Calculated properties

- CoAg(11-20) (P-6m2), d_slab = 6.7 Å: GGA-PBEsol net spin moment 0.9 μB per atom
- thallium indium sulfide-II, neutral Vac_{In}, 28-site supercell: revPBE calculated largest energy gap near the Fermi level 0.798 eV, calculated HOMO-LUMO gap 0.000 eV [experiment: undoped TlInS2 (C2/c): band gap 2.2 eV (indirect)]
- LuBi2O4Cl (P4/mmm), neutral Bi interstitial, 32-atom cell: PBE+D4 total magnetic moment per cell 0.999 μ_B, maximum site-projected spin moment 0.771 μ_B
- In2CO (P3m1), (11-20) surface, 5.5 Å film: GGA-PBE density of states N(E) averaged over approximately EF ± 0.2 eV 0.352 states/eV per atom